Computed values

formula	symmetry	case	functional	remark	result
SbAs$_{3}$Se$_{2}$Te$_{4}$	Pm	-	Hartree-Fock	doubtful	extinction coefficient at 589 nm 0.000
Zn$_{4}$Sn$_{4}$Se$_{7}$Te	P3m1	lattice parameters set to Hg$_{4}$Zn$_{4}$Se$_{7}$Te values	LDA	-	theoretical band gap 0.00 eV